Computed values

hybrid DFT (HSE06) gives NiPdIn4 (space group P4/mmm) (remark: without LO-TO splitting) a highest zone-center phonon frequency of 181 cm⁻¹.
optB88-vdW gives HfZrTiS₆ (space group No. 146) a mean electron effective mass of 0.63 electron masses.